{"compound": "intermetallic K2Li3Bi4", "space_group": "I4/mmm", "method": "r2SCAN", "net spin moment [μ_B/atom]": 0.00}
{"compound": "tin tantalum sulfide SnTaS2", "space_group": "P-6m2", "method": "r²SCAN+rVV10", "net spin moment [μ_B/atom]": 0.00}
{"compound": "CaPb4(PO4)3(OH)", "space_group": "P3", "method": "r2SCAN", "net spin moment [μ_B/atom]": 0.00}
{"compound": "LiB5CH5", "space_group": "P-1", "method": "r2SCAN", "net spin moment [μ_B/atom]": 0.00}
{"compound": "intermetallic SrPd2Bi2", "space_group": "P4/nmm", "method": "PBE", "net spin moment [μ_B/atom]": 0.00}
{"compound": "cubic Ti3Sb", "method": "LDA", "net spin moment [μ_B/atom]": 0.00}
{"compound": "SrInSn", "space_group": "P63mc", "method": "HSE06", "net spin moment [μ_B/atom]": 0.00}
{"compound": "LiBeB3N4", "space_group": "P6_3/mmc", "method": "r²SCAN+rVV10", "net spin moment [μ_B/atom]": 0.00}